First-principles data

compound, symmetry, case, functional, remark, result
4H-SiC, P63mc, "As at the Si position paired with a Si vacancy (As_Si–V_Si), hk configuration on the Si sublattice, M = 2 μB (q = +1) and 3 μB (q = 0), metastable geometry in the +1 charge state", HSE, the same atoms are lower as another defect; may be a broken-symmetry spin state; the spin is unsure; such values missed their lab check, "ΔE_rel at q = +1, initial geometry q = 0 0.27 eV; HR factor, q = +1, starting at the q = 0 geometry 4.7; effective phonon energy at charge +1, +1/0 configuration coordinate 46 meV; ΔE_rel at q = 0, initial geometry q = +1 0.26 eV; HR factor, q = 0, starting at the q = +1 geometry 4.6; effective phonon energy at charge 0, +1/0 configuration coordinate 44 meV"
w-AlN, -, "Sb at the N position (Sb_N), μ_tot(q = 0) = 0 μB, μ_tot(q = -1) = 1 μB", HISS, from an extrapolated curve; such values missed their lab check, "ΔE_rel at q = -1, initial geometry q = 0 1.29 eV; HR factor, q = -1, starting at the q = 0 geometry 25"
monoclinic Ga2O3, -, "Fe at the Ga position paired with interstitial H (Fe_Ga–H_i), Ga sublattice position coordinated by 6 O atoms, mean separation 2.00 Å, total spin magnetization 4 μB (charge state +2), 5 μB (charge state +1)", HISS, the pair isn't bound at some charges; such values missed their lab check, "ΔE_rel at q = +2, initial geometry q = +1 1.03 eV; HR factor, q = +2, starting at the q = +1 geometry 20; effective phonon energy at charge +2, +2/+1 configuration coordinate 44 meV; ΔE_rel at q = +1, initial geometry q = +2 1.35 eV; HR factor, q = +1, starting at the q = +2 geometry 27; effective phonon energy at charge +1, +2/+1 configuration coordinate 45 meV"
HfZrO4, Pc, "Mg on Hf's site next to interstitial H, net spin 1 μB at charge -2 and 0 μB at charge -3", HISS, one charge is never the lowest (negative U); the pair isn't bound at some charges; from an extrapolated curve; such values missed their lab check, "ΔE_rel at q = -3, initial geometry q = -2 3.50 eV"
diamond cubic Si, Fd-3m, "Pt on Si's site next to interstitial F, net spin 1 μB at charge 0 and 0 μB at charge -1, in a metastable form at charge 0", HSE, such values missed their lab check, "ΔE_rel at q = 0, initial geometry q = -1 0.13 eV; HR factor, q = 0, starting at the q = -1 geometry 7.9; effective phonon energy at charge 0, 0/-1 configuration coordinate 16 meV; ΔE_rel at q = -1, initial geometry q = 0 0.15 eV; HR factor, q = -1, starting at the q = 0 geometry 8.6; effective phonon energy at charge -1, 0/-1 configuration coordinate 17 meV"
rutile TiO2, P42/mnm, "Ga on Ti's site, net spin 2 μB at charge +1 and 1 μB at charge 0", HSE, depends on the cell's size; from an extrapolated curve; such values missed their lab check, "ΔE_rel at q = +1, initial geometry q = 0 1.15 eV; HR factor, q = +1, starting at the q = 0 geometry 34"
B4 ZnO, -, "Ga at the Zn position paired with an O vacancy (Ga_Zn–V_O), μ_tot(q = +2) = 1 μB, μ_tot(q = +1) = 0 μB", HISS, one charge is never the lowest (negative U); the pair isn't bound at some charges; such values missed their lab check, "ΔE_rel at q = +2, initial geometry q = +1 1.29 eV; HR factor, q = +2, starting at the q = +1 geometry 73; effective phonon energy at charge +2, +2/+1 configuration coordinate 16 meV; ΔE_rel at q = +1, initial geometry q = +2 1.24 eV; HR factor, q = +1, starting at the q = +2 geometry 58; effective phonon energy at charge +1, +2/+1 configuration coordinate 19 meV"
alpha-Al2O3, R-3c, "As on Al's site, net spin 1 μB at charge -1 and 0 μB at charge -2", DD-r2SCAN, such values missed their lab check, "ΔE_rel at q = -1, initial geometry q = -2 1.79 eV; HR factor, q = -1, starting at the q = -2 geometry 37; effective phonon energy at charge -1, -1/-2 configuration coordinate 41 meV; ΔE_rel at q = -2, initial geometry q = -1 1.57 eV; HR factor, q = -2, starting at the q = -1 geometry 34; effective phonon energy at charge -2, -1/-2 configuration coordinate 38 meV"
InGaZnO4, P2/m, "Al at the Zn position paired with a Zn vacancy (Al_Zn–V_Zn), cation-ordered cell, M = 1 μB at charge +2, M = 0 μB at charge +1", HISS, one charge is never the lowest (negative U); such values missed their lab check, "ΔE_rel at q = +2, initial geometry q = +1 1.57 eV; HR factor, q = +2, starting at the q = +1 geometry 42; effective phonon energy at charge +2, +2/+1 configuration coordinate 34 meV; ΔE_rel at q = +1, initial geometry q = +2 1.71 eV; HR factor, q = +1, starting at the q = +2 geometry 43; effective phonon energy at charge +1, +2/+1 configuration coordinate 37 meV"
zircon-type ZrSiO4, -, "N at the O position (N_O), μ_tot(q = 0) = 1 μB, μ_tot(q = -1) = 0 μB", DD-r2SCAN, such values missed their lab check, "ΔE_rel at q = 0, initial geometry q = -1 1.32 eV; HR factor, q = 0, starting at the q = -1 geometry 27; effective phonon energy at charge 0, 0/-1 configuration coordinate 43 meV; ΔE_rel at q = -1, initial geometry q = 0 1.30 eV; HR factor, q = -1, starting at the q = 0 geometry 25; effective phonon energy at charge -1, 0/-1 configuration coordinate 45 meV"
zinc blende GaAs, -, "O at the As position paired with an As vacancy (O_As–V_As), μ_tot(q = 0) = 0 μB, μ_tot(q = -1) = 1 μB", r²SCAN, one charge is never the lowest (negative U); the same atoms are lower as another defect; such values missed their lab check, "ΔE_rel at q = 0, initial geometry q = -1 0.32 eV; HR factor, q = 0, starting at the q = -1 geometry 25; effective phonon energy at charge 0, 0/-1 configuration coordinate 12 meV; ΔE_rel at q = -1, initial geometry q = 0 0.30 eV; HR factor, q = -1, starting at the q = 0 geometry 23; effective phonon energy at charge -1, 0/-1 configuration coordinate 13 meV"
α-quartz SiO2, -, "Hf at the Si position paired with interstitial F (Hf_Si–F_i), M_tot = 1 μ_B at q = 0, M_tot = 0 μ_B at q = -1, metastable state at q = -1", HISS, such values missed their lab check, "ΔE_rel at q = 0, initial geometry q = -1 1.72 eV; HR factor, q = 0, starting at the q = -1 geometry 46; effective phonon energy at charge 0, 0/-1 configuration coordinate 32 meV; ΔE_rel at q = -1, initial geometry q = 0 2.10 eV; HR factor, q = -1, starting at the q = 0 geometry 56; effective phonon energy at charge -1, 0/-1 configuration coordinate 33 meV"
rutile GeO2, -, "Zn at the Ge position (Zn_Ge), μ_tot(q = +1) = 3 μB, μ_tot(q = 0) = 2 μB", HSE, from an extrapolated curve; such values missed their lab check, "ΔE_rel at q = +1, initial geometry q = 0 0.64 eV; HR factor, q = +1, starting at the q = 0 geometry 10"
monoclinic ZrO2, P21/c, "Cu at the Zr position (Cu_Zr), μ_tot(q = +1) = 2 μB, μ_tot(q = 0) = 1 μB", DD-r2SCAN, the same atoms are lower as another defect; from an extrapolated curve; such values missed their lab check, "ΔE_rel at q = +1, initial geometry q = 0 1.07 eV; HR factor, q = +1, starting at the q = 0 geometry 31"
beta-Si3N4, -, "Si antisite on the N site paired with interstitial H (Si_N–H_i), N site surrounded by 3 Si atoms averaging 1.74 Å away, m_tot(q = +2) = 0 μB, m_tot(q = +1) = 1 μB, q = +2 not in its ground-state configuration", DD-r2SCAN, one charge is never the lowest (negative U); the pair isn't bound at some charges; such values missed their lab check, "ΔE_rel at q = +2, initial geometry q = +1 1.45 eV; HR factor, q = +2, starting at the q = +1 geometry 31; effective phonon energy at charge +2, +2/+1 configuration coordinate 43 meV; ΔE_rel at q = +1, initial geometry q = +2 1.78 eV; HR factor, q = +1, starting at the q = +2 geometry 41; effective phonon energy at charge +1, +2/+1 configuration coordinate 40 meV"
monoclinic HfO2, -, "Ti at the Hf position paired with interstitial N (Ti_Hf–N_i), M_tot = 0 μ_B at q = +1, M_tot = 1 μ_B at q = 0, metastable state at q = +1", HSE, one charge is never the lowest (negative U); such values missed their lab check, "ΔE_rel at q = +1, initial geometry q = 0 1.25 eV; HR factor, q = +1, starting at the q = 0 geometry 29; effective phonon energy at charge +1, +1/0 configuration coordinate 37 meV; ΔE_rel at q = 0, initial geometry q = +1 1.31 eV; HR factor, q = 0, starting at the q = +1 geometry 32; effective phonon energy at charge 0, +1/0 configuration coordinate 36 meV"